Calculated properties

HSE06 hybrid DFT gives an O vacancy (charge +1; the missing O was bonded to 2 Ga and 1 Zn; nearest metals Ga at 1.9 Å, Zn at 2.3 Å, Ga at 2.4 Å, Zn at 3.1 Å and Ga at 3.5 Å) in amorphous In-Ga-Zn oxide (In:Ga:Zn = 1:1:2) (remark: not checked against measurements; a learned potential made the glass) an E(q) − [E(q+1) + E(q−1)]/2 (positive means charge state q is never stable) of 0.09 eV. HSE06 hybrid DFT predicts that an O vacancy holding one H (charge 0; as H on metal; the missing O was bonded to 1 In and 2 Ga; nearest metals Ga at 1.7 Å, In at 2.2 Å, Ga at 2.4 Å, Ga at 3.4 Å and Ga at 3.8 Å) in amorphous InGaZnO_x (In/Ga/Zn molar ratio 2/3/1) (remark: not checked against measurements; a learned potential made the glass) has an E(q) − [E(q+1) + E(q−1)]/2 (positive means charge state q is never stable) of 1.02 eV. HSE06 hybrid DFT predicts that interstitial H (charge 0; as H on metal; nearest metals Zn at 1.7 Å, Zn at 1.7 Å, Zn at 2.4 Å, Ga at 3.0 Å and Ga at 3.3 Å) in Ga-Zn-O in the amorphous phase (Ga:Zn at. ratio 1:5) (remark: not checked against measurements; a learned potential made the glass) has an energy gained per defect on disproportionation into the two neighbouring charge states, positive if this form is never stable, hydride only at -1 of 2.37 eV. HSE06 hybrid DFT predicts that an O vacancy with one H 2.6 Å away (charge 0; as H on metal; the missing O was bonded to 3 In; the metals nearest to the vacant site are In at 2.0 Å, In at 2.1 Å, In at 2.3 Å, Zn at 3.3 Å and Zn at 3.3 Å) in In-Zn-O in the amorphous phase (In:Zn at. ratio 5:1) (remark: not checked against measurements; a learned potential made the glass; it may ionize in a larger cell) has an E(q) − [E(q+1) + E(q−1)]/2 (positive means charge state q is never stable) of 0.94 eV. HSE06 hybrid DFT predicts that an O vacancy (charge +1; the missing O was bonded to 3 Ga; nearest metals Ga at 1.8 Å, Ga at 1.8 Å, Ga at 1.9 Å, Ga at 3.4 Å and Ga at 3.5 Å) in glassy Ga₂O₃ (remark: not checked against measurements; a learned potential made the glass) has an E(q) − [E(q+1) + E(q−1)]/2 (positive means charge state q is never stable) of 1.32 eV. HSE06 hybrid DFT gives an O vacancy (charge +1; the missing O was bonded to 1 Ga and 2 Zn; nearest metals Ga at 1.6 Å, Zn at 1.6 Å, Zn at 2.5 Å, Ga at 3.3 Å and Ga at 3.3 Å) in Ga-Zn-O in the amorphous phase (Ga:Zn at. ratio 1:1) (remark: not checked against measurements; a learned potential made the glass) an E(q) − [E(q+1) + E(q−1)]/2 (positive means charge state q is never stable) of 1.32 eV.